We ran HSE06 on r²SCAN geometries on an O atom (bonded to 3 In and 1 Zn; 3.22 Å from the defect) at an O vacancy (charge 0; the missing O was bonded to 3 In; nearest metals In at 1.6 Å, In at 1.7 Å, In at 2.0 Å and In at 3.8 Å) in a-InZnO (In:Zn = 5:1) (remark: such values missed their lab check; a learned potential made the glass) and found that its quadrupole coupling C_Q of ¹⁷O is 0.79 MHz.
When the ligand transfer F* + SiCl2(CH3)2 → Cl* + SiFCl(CH3)2, which hands Cl to a top Zr atom (originally bonded to 6 F) on ($\bar{1}$11)-oriented β-ZrF$_{4}$ surface (cell area 1.80 nm²) is calculated with ωB97M-V//r²SCAN+rVV10 (remark: r2SCAN+rVV10 missed its lab check on barriers; the barrier may be largely the molecule's release from another site), the activation barrier (from the adsorbed state) is 1.06 eV, the transition-state energy (relative to the separated reactants) is 0.34 eV, the reverse barrier (from the adsorbed products) is 1.05 eV and the overall barrier (largest rise from any state to a later one, desorption included) is 1.06 eV.
We ran RPBE on r²SCAN geometries on Li on Ir's site in amorphous Ir45Ta55 (mean over sites) (remark: not checked against measurements; a learned potential made the glass; only 2 sites gave a value) and found that its substitution energy (against bulk Li and bulk Ir) is 1.19 eV.
We ran r²SCAN-D4/SMD//B3LYP-D4 on Ti–O bond cleavage in Ti(OH)$_{3}$-OTi(OH)$_{3}$ (a cluster model of TiO$_{2}$) by OH⁻ in aqueous solution (microsolvated by 6 additional H2O, c(etchant) = 1 mol/L, bond hydrolysis) (remark: this method missed its lab check; includes the metal's uptake of water; the metal may hold too few waters; forms with a further bridge, which can be much lower, were left out) and found that its Gibbs energy of the reactant complex relative to the separated reactants (25 °C) is -50.5 kJ/mol, its Gibbs energy of the transition state relative to the separated reactants (Ti-O breaks, 25 °C) is -12.1 kJ/mol and its Gibbs energy of the product complex relative to the separated reactants (25 °C) is -25.4 kJ/mol.
We ran r²SCAN+rVV10 on a 4-atom Zn cluster on bare TaC(100) (lowest heaped or upright form) and found that its shortest Zn-Zn distance within the cluster is 2.44 Å, its shortest distance to a surface C atom is 2.08 Å, its net Bader charge on the cluster is 0.01 e, its net Hirshfeld spin moment on the cluster is 0.0 μB and its adhesion energy against the free cluster frozen in this shape (positive if bound) is 2.93 eV.
When an ordered monolayer of the phosphonic acid C10H6F17O3P (R-PO(OH)2 → RPO3H* + ½ H2, R = 1H,1H,2H,2H-perfluorodecyl) on bare Ti(0001) (2.25 molecules per nm², 1 per cell) is calculated with rev-vdW-DF2 (remark: this kind of calculation missed its lab check; r2SCAN+rVV10's magnetism here may be an artefact; such tilts were far too large; without spin, though the layer may be magnetic), the tilt of the tails from the surface normal is 57 degrees.
We ran r2SCAN on an O atom (bonded to 3 Ga; 3.92 Å from the defect) at an O vacancy (charge 0; the missing O was bonded to 3 Ga; nearest metals Ga at 2.1 Å, Ga at 2.1 Å, Ga at 2.3 Å, Ga at 3.0 Å and Ga at 3.2 Å) in amorphous Ga$_{2}$O$_{3}$ (remark: such values missed their lab check; a learned potential made the glass) and found that its quadrupole coupling C_Q of ¹⁷O is 5.98 MHz and its field-gradient asymmetry η is 0.27.
We ran binary-encounter-Bethe (BEB) theory on G0W0 levels//ωB97X-D3(BJ) on gaseous GeH3(hmds) (name: (bis(trimethylsilyl)amino)germane) (remark: this method missed its lab check) and found that its peak total electron-impact ionization cross section is 33.1 Å².
We ran HSE06 on r²SCAN geometries on an H atom (neighbours Zn at 1.62 Å (which has 3 O), Zn at 1.68 Å (3 O); nearest O at 2.51 and 2.55 Å) at an O vacancy holding one H (charge 0; as H on metal; the missing O was bonded to 1 Ga and 2 Zn; nearest metals Zn at 1.6 Å, Zn at 2.0 Å, Ga at 2.3 Å, In at 3.1 Å and Ga at 3.4 Å) in amorphous InGaZnO_x (In/Ga/Zn molar ratio 5/1/3) (remark: a learned potential made the glass; it may ionize in a larger cell; this form is never the stable one in HSE06) and found that its net s spin on the atom (in its PAW sphere) is 0.003 electrons.
We ran rev-vdW-DF2 on the SiH$_{3}$Cl adsorbate on the Si termination of NiSi$_{2}$(111) with an existing PF$_{3}$ adlayer (1.7 PF$_{3}$ nm⁻²) (A = 1.15 nm²) and found that its net Bader charge on the adsorbate is -0.02 e, its work function change on adsorption is -0.05 eV and its highest harmonic wavenumber of the adsorbate is 2191 cm-1.
We ran HSE06 ΔSCF on an O atom (bonded to 3 Al at 1.80 to 1.95 Å and 1 Zr at 2.49 Å; 2.2 Å from the defect's centre; 1.8 Å into the amorphous Al2O3 from the interface) at an O vacancy (charge 0; 3.0 Å into the amorphous Al2O3 from the interface) in a stack of amorphous ZrO2 on amorphous Al2O3 (remark: atoms' shifts narrowly missed their lab check; one small model of the interface) and found that its core-level O 1s binding-energy shift (relative to the same atom without the defect) is 0.03 eV.
We ran HSE06 on a regular Si atom (as a self-trapping site) near the interface of SiO2 on Si3N4 (4-coordinated site (all N) in amorphous Si$_{3}$N$_{4}$, 2.4 Å away from interface 1) (remark: one site in one model; this method missed its lab check) and found that its vertical level above valence band of amorphous Si3N4 (charge -1 to 0) is 1.82 eV, its relaxation energy after the vertical transition (charge -1 to 0) is 1.55 eV and its mass-weighted displacement ΔQ between the charge states (0/-1) is 3.5 amu^½ Å.